DFT results

With HSE06 on r²SCAN+rVV10 geometries, we obtain for non-polar orthorhombic (Pbcn) HfO2 with Y on 12.5% of the cation sites, Ti on 6.25% of the cation sites and compensating vacancies on 3.12% of the O sites (stress-free, one quasi-random Hf26Y4Ti2O62 cell) (remark: not checked against measurements; the polar phase is strongly distorted) an energy relative to the polar Pca21 phase of 52.5 meV per formula unit. Calculations on O-deficient, C-doped monoclinic Hf0.5Zr0.5O2 (P21/c), 3.12% of anion sites holding C and 3.12% of O sites empty for charge neutrality (zero stress, one Hf16Zr16C2O60 special quasirandom structure (SQS)) with DFT-LDA (remark: not checked against measurements) yield an energy relative to the polar Pca21 phase of -36.5 meV per formula unit.